Simulation summary

Compound & System & Functional & Remark & Result \\
\hline
aluminum impurity at the (20$\bar{2}$1)[1$\bar{2}$10] symmetric tilt boundary in hexagonal close-packed ruthenium & solute coverage of one atom per 0.72 nm² & r2SCAN & only its sign was checked against measurements; the host has moments that may be an artifact & Rice-Wang change in work of separation per solute atom, solute left in its as-cleaved position (negative if embrittling) -0.55 eV; segregation-induced change in ideal work of fracture per unit area, solute staying at its as-cleaved site -0.12 J m⁻² \\
oxygen solute at the Σ9 (221)[1$\bar{1}$0] coincidence-site-lattice symmetric tilt boundary in bcc molybdenum & solute coverage of one atom per 0.89 nm² & r2SCAN & only its sign was checked against measurements & Rice-Wang change in work of separation per solute atom, solute left in its as-cleaved position (negative if embrittling) -0.94 eV; segregation-induced change in ideal work of fracture per unit area, solute staying at its as-cleaved site -0.17 J m⁻² \\
interstitial H at the metastable form of the coincidence interface of Al-terminated θ-CuAl2(001) with N-terminated WC-type TaN(0001) & 1 solute per 1.08 nm², 3:15 surface unit cell match, twist angle 15°, TaN strain 0.1% and -3.7% & PBEsol & the same calculation in r2SCAN missed its lab check; an idealized interface, with no sites tried inside the TaN; the clean interface may be only metastable; a lower structure may exist; the fracture surfaces are metastable; the conductor would break within itself first & change in Griffith work of interfacial separation per solute atom (Rice-Wang, negative if embrittling), solute on the TaN fracture surface -1.21 eV \\
Si at the coincidence interface of Mo(110) with TiN(001) & one solute atom per 0.84 nm², matched at 12:10 surface cells, rotated by 26.2°, TiN strained by -1.9% and -4.1% & r2SCAN & this method missed its lab check; an idealized interface, with no sites tried inside the TiN; the fracture surfaces are metastable & change in Griffith work of interfacial separation per solute atom (Rice-Wang, negative if embrittling), solute on the TiN fracture surface 2.97 eV; ΔW$_{sep}$ (solute on the TiN fracture surface) 0.56 J m⁻² \\
H solute at the Σ9(114)[1$\bar{1}$0] STGB in fcc Rh & solute coverage of one atom per 1.23 nm² & r2SCAN & only its sign was checked against measurements; the host has moments that may be an artifact; the fracture surfaces are metastable & Rice-Wang change in work of separation per solute atom, solute left in its as-cleaved position (negative if embrittling) -0.70 eV; segregation-induced change in ideal work of fracture per unit area, solute staying at its as-cleaved site -0.09 J m⁻² \\
Mn segregant at the Ti-terminated Cu(111)/TiN(111) coincidence interface & 1 solute per 0.66 nm², 4:3 surface unit cell match, twist angle 30°, TiN strain -2.4% and -2.4% & PBEsol & the same calculation in r2SCAN missed its lab check; an idealized interface, with no sites tried inside the TiN; the conductor would break within itself first & Rice-Wang strengthening energy per solute atom (positive = strengthening, negative = embrittling), solute remaining on the Cu surface 0.08 eV \\
substitutional Si on the Ni site at the Σ3 (111)[1$\bar{1}$0] symmetric tilt grain boundary of CsCl-type NiAl & solute coverage of one atom per 0.57 nm² & r2SCAN & not checked against measurements & Rice-Wang embrittlement energy per solute atom, signed negative for embrittlers and positive for cohesion enhancers, solute at its lowest-energy site on either fracture surface -1.34 eV; solute-induced change in work of separation, with the solute at its most stable site on either fracture surface -0.38 J m⁻²; ΔE$_{seg}$,surf vs substitutional site in bulk NiAl, most stable site on either fracture surface, negative if bound -2.64 eV \\
Sc at the Σ5 symmetric tilt grain boundary on the (310) plane with [001] tilt axis in fcc Cu & solute coverage of one atom per 0.81 nm² & PBEsol & only its sign in r2SCAN was checked against measurements & Rice-Wang change in work of separation per solute atom, solute left in its as-cleaved position (negative if embrittling) 0.79 eV \\
F at the coincidence interface between Ir(111) and bilayer graphene & solute density one per 0.83 nm², 13:16 coincidence cell, 13.9° rotation, graphene strained by -0.5% and -0.5% & RPBE+D4 & the same calculation in r2SCAN missed its lab check; an idealized interface, with no sites tried inside the graphene & segregation-induced change in the ideal work of separation per solute atom left on the graphene side (Rice-Wang, negative = embrittling) 0.67 eV \\
S substituting for Ni at the (110) twin boundary in MnP-type NiSi & one solute atom per 0.68 nm² & PBEsol & not checked against measurements; the fracture surfaces are metastable & Rice-Wang change in work of separation per solute atom, solute left in its as-cleaved position (negative if embrittling) -1.88 eV \\
interstitial C at the Σ5 (310)[001] symmetric tilt grain boundary in L12 Al3Sc & one solute atom per 1.06 nm² & PBEsol & not checked against measurements & Rice-Wang embrittlement energy per solute atom, signed negative for embrittlers and positive for cohesion enhancers, solute at its lowest-energy site on either fracture surface 0.04 eV \\
Cl solute at the Σ9(221)[1$\bar{1}$0] STGB in fcc Ir & solute coverage of one atom per 0.89 nm² & PBEsol & only its sign in r2SCAN was checked against measurements & Rice-Wang change in work of separation per solute atom, solute left in its as-cleaved position (negative if embrittling) -3.54 eV \\